Simulation summary

KLaTi2O6 in Pmm2, +1.8% shear strain between [001] and [010] by GGA-PBE (remark: doubtful) → hole mass (harmonic mean over directions) 1.165 m_e
H$_{12}$CuSnN$_2$O$_6$ in P-1, biaxially strained by -1.5% in the (100) plane by PBEsol+D3 → hole mass (harmonic mean over directions) 2.562 m_e, largest spin moment on one atom 0.581 μB
LiBiV$_4$O$_{12}$ in P-1, at 10 GPa by LDA+U (remark: doubtful) → hole mass (harmonic mean over directions) 0.851 m_e
orthorhombic Hf2SrBaO6 in Pmm2, (100) biaxial strain, ε = +3% by GGA-PBE (remark: doubtful) → hole mass (harmonic mean over directions) 1.712 m_e
delafossite ScCuO2 in R-3m, at 4.5 GPa by DFT-LDA (remark: doubtful) → hole mass (harmonic mean over directions) 0.849 m_e
w-AlN, -0.8% strain applied along the [0001] axis by DFT-LDA → hole mass (harmonic mean over directions) 0.698 m_e, energy relative to the unstrained cell 0.720 meV/atom, uniaxial stress, positive in tension -2.529 GPa
MgZn$_3$Cd$_2$O$_6$ in Cm, biaxially strained by +1% in the (100) plane by PW91 → hole mass (harmonic mean over directions) 0.434 m_e, energy relative to the unstrained cell 0.862 meV/atom, mean in-plane stress, positive in tension 1.239 GPa
ordered Mo$_{0.25}$W$_{0.75}$Se$_2$, two-dimensional crystal by GFN1-xTB (tight binding) → hole mass (harmonic mean over directions) 0.883 m_e
O3-NaScO2 in R-3m by GGA-PBE (remark: doubtful) → hole mass (harmonic mean over directions) 1.011 m_e
SnSiO4 in P21212 by r²SCAN+rVV10 (remark: doubtful) → hole mass (harmonic mean over directions) 2.127 m_e
NaGaSe$_2$ in I4/mcm by BLYP → hole mass (harmonic mean over directions) 0.629 m_e
HgZn$_4$Se$_4$Te in Imm2, biaxially strained by -2.4% in the (001) plane by GGA-PBE → hole mass (harmonic mean over directions) 0.114 m_e, energy relative to the unstrained cell 6.298 meV/atom, mean in-plane stress, positive in tension -1.593 GPa
MgZn$_4$S$_3$Se$_2$ in R3m by AM05 → hole mass (harmonic mean over directions) 0.401 m_e
Ge$_2$Si in I-4m2, biaxially strained by -1% in the (110) plane by GLLB-SC → hole mass (harmonic mean over directions) 0.134 m_e
HfSi$_3$O$_8$ in C2, at 9 GPa by GGA-PBEsol (remark: doubtful) → hole mass (harmonic mean over directions) 1.496 m_e
Ba2BiTaO6 in R-3, -1% uniaxial strain along [1-100] by GGA-PBE (remark: doubtful: the cells may differ in a second way, such as a distortion that only some of them made, so their differences needn't come from the stated change) → hole mass (harmonic mean over directions) 0.432 m_e, energy relative to the unstrained cell -0.579 meV/atom, uniaxial stress, positive in tension -0.061 GPa
GaZnInO$_4$ in R3m by GGA-PBEsol (remark: doubtful) → hole mass (harmonic mean over directions) 1.048 m_e
Y2ScInN4 in Cm by GGA-PBEsol → hole mass (harmonic mean over directions) 0.567 m_e, shear modulus (Hill average) 103.8 GPa, Young's modulus (Hill average) 260.0 GPa, Poisson's ratio (Hill average) 0.252, longitudinal speed of sound in a polycrystal 7.095 km/s
Sn$_5$Mg$_3$O$_8$ in P4mm by rev-vdW-DF2 → hole mass (harmonic mean over directions) 1.516 m_e
KLaZr$_2$O$_6$ in I-42m, biaxially strained by +3% in the (100) plane by GGA-PBEsol → hole mass (harmonic mean over directions) 1.329 m_e, energy relative to the unstrained cell 20.76 meV/atom, mean in-plane stress, positive in tension 7.865 GPa
KNiPS4 in P42/mnm, +3% biaxial strain in the (001) plane, other dimensions held by GGA-PBE (remark: doubtful) → hole mass (harmonic mean over directions) 4.638 m_e
ZrTiGe$_4$O$_{12}$ in C2, [001]–[010] shear strain: +1.2% by GGA-PBE (remark: doubtful) → hole mass (harmonic mean over directions) 2.543 m_e
ScIn$_2$GaO$_6$ in R3, biaxially strained by +2% in the (0001) plane by r²SCAN → hole mass (harmonic mean over directions) 1.800 m_e
AlBNAs in P-6m2 by DFT-LDA → hole mass (harmonic mean over directions) 0.211 m_e, shear modulus (Hill average) 45.67 GPa, Young's modulus (Hill average) 115.3 GPa, elastic constant C11 411.4 GPa, elastic constant C12 152.8 GPa